First-principles data

With ωB97X-D3(BJ), we obtain for the gas-phase addition VOCl3 + BH3 → VH(BH2O)Cl3 a ΔSTS (298 K, 1 bar, singlet, step 2 of 2, vs. separated reactants) of -140.9 J/(mol K) and a zero-point vibrational energy (ZPVE) of the transition state relative to the separated reactants for singlet step 2 of 2 of 8.0 kJ mol⁻¹. Calculations on the homogeneous gas-phase silylation step RhCl(CO)2 + Si2Cl6 → Rh(SiCl3)(CO)2 + SiCl4 with ωB97X-D3(BJ) yield a ΔSTS (298 K, 1 bar, singlet, step 1 of 2, vs. separated reactants) of -200.1 J/(mol K) and a zero-point vibrational energy (ZPVE) of the transition state relative to the separated reactants for singlet step 1 of 2 of 2.8 kJ mol⁻¹. With ωB97X-D3(BJ), we obtain for the gas-phase reaction HfI4 + HOSiH2OSiH2OH → Hf(OSiH2OSiH2OH)I3 + HI (path: proton relay through the neighboring OH; second reactant: a molecular model of a pair of neighbouring silanols; surface modeled: silica) a ΔSTS (298 K, 1 bar, singlet, step 1 of 2, vs. separated reactants) of -198.9 J/(mol K) and a zero-point vibrational energy (ZPVE) of the transition state relative to the separated reactants for singlet step 1 of 2 of 1.3 kJ mol⁻¹. With ωB97X-D3(BJ) (ωB97X-V for some structures), we obtain for the gas-phase oxygen transfer Ru(PhEt) + N2O → RuO(PhEt) + N2 (PhEt: ethylbenzene) a transition-state entropy at 298 K and 1 bar (relative to the separated reactants, triplet path, step 1 of 2) of -160.8 J/(mol K) and a zero-point contribution to the transition-state enthalpy (relative to the separated reactants, triplet path, step 1 of 2) of 3.5 kJ/mol. Calculations on the gas-phase ligand exchange Ir(MeCp)(chd) + Al(CH3)3 → Ir(CH3)(chd) + Al(MeCp)(CH3)2 (chd: 1,3-cyclohexadiene) with ωB97X-D3(BJ) yield a ΔSTS (298 K, 1 bar, singlet, step 1 of 2, vs. separated reactants) of -204.6 J/(mol K) and a zero-point vibrational energy (ZPVE) of the transition state relative to the separated reactants for singlet step 1 of 2 of 5.4 kJ mol⁻¹. Calculations on the gas-phase reaction of Ir(acac)(CO)2 with BCl3 to give IrCl(CO)2 and BCl2OC(CH3)(CHC(CH3)(O)) by ligand exchange (acac: acetylacetonate) with ωB97X-D3(BJ) yield a ΔSTS (298 K, 1 bar, singlet, step 1 of 2, vs. separated reactants) of -179.8 J/(mol K) and a zero-point vibrational energy (ZPVE) of the transition state relative to the separated reactants for singlet step 1 of 2 of 2.5 kJ mol⁻¹. With ωB97X-D3(BJ), we obtain for the gas-phase reaction MoO2Br2 + Si(OSiH3)3 → MoO2Br + SiBr(OSiH3)3 (second reactant: a molecular model of an E′ centre, which is a threefold Si with an unpaired electron; surface modeled: silica) a transition-state entropy at 298 K and 1 bar (relative to the separated reactants, doublet path) of -206.7 J/(mol K) and a zero-point contribution to the transition-state enthalpy (relative to the separated reactants, doublet path) of 3.2 kJ/mol. Calculations on the gas-phase ligand exchange NiCp2 + Al(CH3)3 → Ni(CH3)Cp + Al(CH3)2Cp with ωB97X-D3(BJ) yield a transition-state entropy at 298 K and 1 bar (relative to the separated reactants, triplet path, step 1 of 2) of -179.5 J/(mol K) and a zero-point contribution to the transition-state enthalpy (relative to the separated reactants, triplet path, step 1 of 2) of 6.6 kJ/mol.